Simulation summary

r2SCAN on HSE06 geometries gives the (N_C + N_C) complex in cubic carbon in #227 (charge +1, spin 1/2, about D3d symmetry, nucleus: C with 4 C at 1.53 to 1.54 Å, 2.37 Å from the atom with the most spin, mean of 6 alike) a N↑ − N↓ in the atom's Voronoi cell of 0.016 electrons.
PBEsol on HSE06 geometries gives the (C_O + W_Hf) complex in ordered Hf0.5Zr0.5O2 in #7 (polar orthorhombic phase, Hf and Zr in alternate (001) planes, charge -1, spin 1/2, on the O site with 1 Hf and 2 Zr at a mean 2.11 Å, about C1 symmetry, nucleus: Zr with 6 O at 2.10 to 2.28 Å and 1 C at 2.15 Å, 3.53 Å from the atom with the most spin) a N↑ − N↓ in the atom's Voronoi cell of -0.003 electrons.